First-principles data

Gallium incorporated on the germanium sublattice in germanium disulphide (I-42d, tetragonal) (on 1 of 16 sublattice sites) was studied in DFT-r2SCAN, where its net spin magnetisation per cell equals 0.945 μB and its largest single-site spin moment (m_max) equals 0.074 μB.

Within DFT-PBEsol, sodium incorporated on the calcium sublattice (site 2 of 2) in CaBiO3 (R3, rhombohedral) (x_Na = 12.5%) is found to have a net spin magnetisation per cell of 0.941 μB and a largest single-site spin moment (m_max) of 0.057 μB.

Antimony incorporated on the tin sublattice (site 2 of 2) in Sn2PtS3Se3 (P3m1, trigonal) (on 1 of 8 sublattice sites) was studied in DFT-PBEsol (remark: doubtful: the moment doesn't fit the electron count, so bands are partly filled on this k-mesh), where its net spin magnetisation per cell equals 0.555 μB and its largest single-site spin moment (m_max) equals 0.085 μB.

Antimony incorporated on the bismuth sublattice in GdBiO4 (C2/c, monoclinic) (on 1 of 4 sublattice sites) was studied in DFT-r2SCAN, where its net spin magnetisation per cell equals 28 μB and its largest single-site spin moment (m_max) equals 6.927 μB.

Within DFT-PBEsol, a neutral aluminum antisite on the zinc site in Zn2CrAl3O8 (R-3m, rhombohedral) (supercell of 28 atoms) is found to have a net spin magnetisation per cell of 6.906 μB and a largest single-site spin moment (m_max) of 2.907 μB.

A neutral H interstitial in YCd2BiO6 (R3) (30-atom cell) was studied in DFT-PBEsol, where its net spin magnetisation per cell equals 0.920 μB and its largest single-site spin moment (m_max) equals 0.166 μB.

Zinc incorporated on the tungsten sublattice in calcium wolframate (C2/c, monoclinic) (on 1 of 4 sublattice sites) was studied in DFT-PBEsol, where its net spin magnetisation per cell equals 4 μB and its largest single-site spin moment (m_max) equals 0.711 μB.

Within r2SCAN+D3(BJ), a neutral As interstitial in Ga8P3As5 (P2) (32-atom cell) is found to have a net spin magnetisation per cell of 1 μB and a largest single-site spin moment (m_max) of 0.169 μB.